First-principles data

CaFeSi2O6 hedenbergite, uniaxially strained by -2.25% along [001], zero transverse strain
functional: PBEsol+U
net magnetic moment μ: 0.40 Bohr magnetons per atom

rhombohedral V5CN4 (R-3m, rhombohedral), at 3 GPa
functional: r²SCAN
length of lattice vector a: 2.898 angstrom
c lattice constant: 35.50 angstrom
crystal density: 6.227 g/cm³
average distance from each atom to its closest neighbor: 2.034 angstrom
smallest first-neighbour distance of nitrogen: 2.035 angstrom
longest N–X distance (X = first-shell neighbor): 2.101 angstrom

monoclinic alumina (Al2O3) (C2/c, monoclinic)
functional: PBE0@PBE
calculated smallest direct gap: 7.211 eV
measured: Al2O3 (α (sapphire), R-3c): band gap = 8.8 eV

C15 TiCo2
functional: LDA
crystal density: 8.069 g/cm³
average distance from each atom to its closest neighbor: 2.425 angstrom
length of lattice vector a: 6.486 angstrom
mean distance between the titanium site and the 16 closest atoms: 2.719 angstrom
measured: a = 6.69 Å (MgCu2 type (C15))

ScInAl2O6 (R3), -4.5% uniaxial strain along [0001]
functional: PBE
directionally averaged hole effective mass (harmonic mean): 0.891 m₀
total energy per atom referenced to zero strain: 14.55 meV per atom
axial stress under uniaxial loading (tensile positive): -9.617 GPa

tetragonal NaLiH2 (P4/mmm, tetragonal), -2% biaxial strain parallel to (001)
functional: PBE+D3(BJ)
atomic volume: 10.2 Å3/atom

hexagonal Hf5CuSn3 (P6_3/mcm, hexagonal), uniaxially strained by -2.4% along [0001]
functional: PBEsol
average transverse strain: 0.493 %

PdNi3 (C2/m)
functional: PBE
smallest first-neighbour distance of palladium: 2.539 angstrom
longest Pd–X distance (X = first-shell neighbor): 2.705 angstrom

monoclinic zirconium tetrachloride (ZrCl4) (P2/c, monoclinic), uniaxially strained by -1.5% along [010]
functional: PBE+D3(BJ)
remark: doubtful
directionally averaged hole effective mass (harmonic mean): 1.798 m₀

YAsSe2Te2 (P-6m2)
functional: PBE+D3(BJ)
atomic volume: 26.9 Å3/atom

trigonal Cd4Hg2SSe5 (P3m1, trigonal)
functional: r²SCAN
remark: doubtful: the gap is so narrow that the bands may be inverted
electron effective mass m*: 0.04 m₀

trigonal Mo2SSe3 (P3m1, trigonal), +2% (0001) biaxial strain, out-of-plane dimension fixed
functional: rSCAN
calculated E_gap: 0.48 eV

tetragonal Sr2RuTaO6 (P4/mmm, tetragonal), -0.8% biaxial strain parallel to (001)
functional: PBEsol
atomic volume: 12.4 Å3/atom

hexagonal nickel selenide (NiSe) (P6_3mc, hexagonal)
functional: PET-OMAD-S (machine-learned potential)
lowest Γ-point phonon frequency excluding acoustic modes (imaginary reported as negative): 58.96 1/cm

NbGe (F-43m)
functional: PBEsol
D(E) averaged from about 0.2 eV below to about 0.2 eV above EF: 1.090 states/eV per atom
average vF: 3.095 10⁵ m/s

rhombohedral Mo6NiSe8 (R-3, rhombohedral)
functional: PBEsol
D(E) averaged from about 0.4 eV below to about 0.4 eV above EF: 0.710 states/eV per atom
near-EF spin polarization: -5.93 %
maximum atom-resolved spin moment: 0.155 μB